Calculated properties

[HSE06 with spin-orbit coupling where it matters, over all directions] ilmenite-type zinc metastannate in R-3: conduction-band effective mass = 0.25 m_0
[HSE06 with spin-orbit coupling where it matters] MgSn(AsO4)2 in C2/m: conduction-band effective mass = 0.40 m_0
[DFT (r2SCAN)] gallium niobium oxide GaNbO3 in C2/m: conduction-band effective mass = 1.52 m_0
[r2SCAN+rVV10] Na2BeB2O5 in C2/c: conduction-band effective mass = 0.56 m_0
[r2SCAN, over all directions] Cu2InAlSe2S2 in P1: conduction-band effective mass = 0.17 m_0
[r2SCAN+rVV10] lead magnesium cadmium oxide PbMgCdO4 in P4122: conduction-band effective mass = 0.23 m_0
[r2SCAN+rVV10] calcium gadolinium ruthenium oxide Ca2GdRuO6 in C2/m: conduction-band effective mass = 0.86 m_0
[HSE06 with spin-orbit coupling where it matters, over all directions] zircon-type yttrium orthovanadate: conduction-band effective mass = 1.16 m_0
[HSE06 with spin-orbit coupling where it matters, over all directions] bismuth molybdenum oxide Bi6MoO12 in R-3: conduction-band effective mass = 0.98 m_0
[HSE06 with spin-orbit coupling where it matters, over all directions] Ti3GeO8 in C222: conduction-band effective mass = 0.98 m_0
[DFT (r2SCAN)] Na2MgSiO4 in Pc: conduction-band effective mass = 0.46 m_0
[r2SCAN+rVV10] Dy3NTe3 in P21/c: conduction-band effective mass = 1.09 m_0
[r2SCAN, without spin-orbit coupling, over all directions] Cu2GaAlSe2S2 in C2: conduction-band effective mass = 0.19 m_0
[HSE06 with spin-orbit coupling where it matters, over all directions] AgNO3 in R-3c: conduction-band effective mass = 1.80 m_0
[r2SCAN+rVV10] calcium yttrium oxide CaY2O4 in Fd-3m: conduction-band effective mass = 0.71 m_0
[HSE06 with spin-orbit coupling where it matters, over all directions] barium zincate in P3121: conduction-band effective mass = 0.40 m_0
[HSE06 with spin-orbit coupling where it matters, over all directions] lanthanum lutetium oxide in Pnma: conduction-band effective mass = 2.42 m_0
[r2SCAN, without spin-orbit coupling, over all directions] CdAl4Sb4S in R3m: conduction-band effective mass = 0.20 m_0
[r2SCAN+rVV10] CdAsO2Cl in P21/m: conduction-band effective mass = 0.78 m_0
[r2SCAN, without spin-orbit coupling, over all directions] CaIn2O4 in Pnma: conduction-band effective mass = 0.29 m_0
[r2SCAN, without spin-orbit coupling, over all directions] RbCu2VS4 in Ama2: conduction-band effective mass = 4.81 m_0
[r2SCAN+rVV10] Ho3CoO6 in Cmc21: conduction-band effective mass = 48.66 m_0
[r2SCAN, without spin-orbit coupling, over all directions] Y2O2(O2) in C2/m: conduction-band effective mass = 1.39 m_0
[DFT (r2SCAN)] stannite CuZn2GaSe4: conduction-band effective mass = 0.12 m_0
[r2SCAN, without spin-orbit coupling, over all directions] gold tin oxide Au2SnO3 in P212121: conduction-band effective mass = 1.08 m_0
[r2SCAN+rVV10, without spin-orbit coupling, over all directions] copper zinc tin sulfide in I-42m: conduction-band effective mass = 0.13 m_0
[r2SCAN, over all directions] silver bismuth tetraiodide in Imma: conduction-band effective mass = 0.41 m_0
[HSE06 with spin-orbit coupling where it matters, over all directions] corundum-type Mg4Ta2O9: conduction-band effective mass = 1.39 m_0
[r2SCAN, without spin-orbit coupling, over all directions] barium magnesium oxide BaMg2O3 in Immm: conduction-band effective mass = 0.57 m_0
[DFT (r2SCAN)] TbOBr in R-3m: conduction-band effective mass = 0.89 m_0
[r2SCAN+rVV10, without spin-orbit coupling, over all directions] sodium thallium sulfide NaTlS3 in Cm: conduction-band effective mass = 0.41 m_0
[r2SCAN, without spin-orbit coupling, over all directions] cation-ordered wurtzite Zn3WN4: conduction-band effective mass = 1.20 m_0